Formula & Space group & Case & Functional & Remark & Magnetization M [Bohr magnetons per atom] & measured \\
\hline
bcc Fe & Im-3m & - & optB88-vdW & - & 2.21 & saturation moment per atom 2.22 μB (from saturation magnetisation) \\
Ru$_{2}$CoNi & Pmmm & (110) facet, 8.4 Å film & GGA-PBE & doubtful & 0.35 & - \\
corundum divanadium trioxide & - & (0001) facet, 9.5 Å film & GGA-PBEsol & - & 0.55 & - \\
vanadium(II) selenide (VSe) & P6$_{3}$/mmc & - & GGA-PBE & - & 1.04 & - \\